{"formula": "InAl3As4", "sg": "P-43m", "case": "Li on Al's site, an ordered alloy", "xc": "r²SCAN", "Bader charge of the Li atom (defect charge 0) [e]": 0.86, "Bader charge of the Li atom (defect charge -2) [e]": 0.85}
{"formula": "YAl3N4", "sg": "Cm, #8", "case": "Li_{i} center, ordered phase of the alloy", "xc": "r²SCAN", "Bader charge of the Li atom (defect charge +1) [e]": 0.87}
{"formula": "LiF(100)", "case": "top Li atom (originally bonded to 5 F) carrying 1 THF, 1.18 nm² cell", "xc": "r2SCAN+rVV10", "Bader charge of the Li atom [e]": 0.92, "total Bader charge of the ligands [e]": -0.01, "outward displacement of the Li atom [Å]": 0.25, "length of the Li atom's shortest bond to the surface [Å]": 2.01, "number of the Li atom's remaining bonds to the surface": 5}
{"formula": "Al8SbAs7", "sg": "F-43m", "case": "Li on Al's site, an ordered alloy, on the 16e site with 4 As neighbours at a mean 2.48 Å", "xc": "r²SCAN", "Bader charge of the Li atom (defect charge -2) [e]": 0.86}